Computed values

[r²SCAN] Cu₃Ca₂Ge (No. 194): density of states at the Fermi energy = 0.44 per eV per atom
[r²SCAN] SnBaS₂ (No. 11): r2SCAN band gap without spin-orbit coupling = 1.05 eV [experiment: SnBaS2 (monoclinic, P21/c): band gap = 2.4 eV]